Crystal & Symmetry & System & Functional & Remark & Result & experiment \\
\hline
tetragonal Al$_2$NbO$_6$Sr & I-42m & - & DFT-PBE & - & density of electronic states g(E) within roughly 0.2 eV on either side of the Fermi level 0.487 states/eV per atom & - \\
Al2SeS & Pmn21 & - & GW (G0W0 from PBE) & - & computed minimum direct energy gap 2.807 eV & - \\
cubic Zn$_3$Sb$_2$ (trizinc diantimonide) & Pn-3m & - & rVV10 & doubtful: it includes the strain energy of another functional's geometry & formation energy from the elements 0.15 eV/atom & Zn3Sb2 (phase not stated): formation enthalpy -30.5 kJ/mol (298 K) \\
PbCd3Te4 & R3m & - & DFT-r2SCAN & - & computed minimum direct energy gap 1.365 eV & - \\
Ge5S4Se & I4/mmm & - & DFT-PBE & - & formation energy from the elements -0.25 eV/atom & - \\
Nb2AsP & Imm2 & +2% biaxial strain in the (001) plane, other dimensions held & AM05 & - & energy difference ΔE with respect to the unstrained lattice 18.27 meV atom⁻¹; ⟨σ$_∥$⟩ (tension positive) 8.720 GPa & - \\
tetragonal CoSi$_2$TaZr & I-4m2 & - & DFT-PBEsol & - & magnetic moment 0.32 Bohr magnetons per atom & - \\
hexagonal Ge$_2$Pd$_6$Si & P-6 & +1.5% shear strain between [0001] and [11-20] & PET-OMAD-S (machine-learned potential) & - & energy difference ΔE with respect to the unstrained lattice 0.735 meV atom⁻¹; τ 1.092 GPa & - \\
trigonal SSeZn$_2$ & P3m1 & +1% biaxial strain in the (0001) plane, other dimensions held & DFT-r2SCAN & - & computed bandgap energy 2.03 eV & - \\
hexagonal N$_2$TiZr & P-6m2 & +2% biaxial strain in the (10-10) plane & revTPSS & - & density of electronic states g(E) within roughly 0.2 eV on either side of the Fermi level 0.291 states/eV per atom; mean Fermi speed 5.209 10⁵ m/s & - \\
trigonal S$_2$Te$_2$VW & P3m1 & +3% biaxial strain in the (0001) plane & DFT-PBE & - & magnetic moment 0.12 Bohr magnetons per atom & - \\
Li2TiO3 & C2/c & -1.6% biaxial strain in the (001) plane & DFT-PBE & - & unit cell dimension a 5.141 Å; length of lattice vector b 8.496 Å; c-axis length 5.092 Å; volumetric mass density 3.526 g/cm^3; average distance from each atom to its closest neighbor 1.990 Å; shortest O–neighbor distance in the first coordination shell 1.965 Å & unstrained Li2TiO3 (β, C2/c): density 3.413 g/cm³ (ceramic, biphasic sample, nominal 20 mol% Li2TiO3 in Li4SiO4, XRD Rietveld refinement) \\
orthorhombic AlGaInP$_3$ & Imm2 & +1% biaxial strain in the (001) plane & DFT-PBEsol & - & lowest optical phonon frequency at Γ (imaginary shown as negative) 75.38 cm⁻¹; average high-frequency dielectric constant 10.07; mean long-wavelength refractive index 3.174 & - \\
orthorhombic C$_2$Ge$_2$Si$_3$Sn & Pmm2 & -1.5% uniaxial strain along [010] & DFT-PBE & - & volume per atom 17.1 A^3/atom & - \\
rutile GeO2 & P42/mnm & -2% biaxial strain in the (001) plane & CHGNet 0.3.0 (machine-learned potential) & - & energy difference ΔE with respect to the unstrained lattice 8.093 meV atom⁻¹; ⟨σ$_∥$⟩ (tension positive) -6.475 GPa & - \\
rhombohedral YAlO$_3$ (yttrium monoaluminate) & R32 & -2% uniaxial strain along [0001] & SCAN & - & m$_e$* 0.54 m₀ & - \\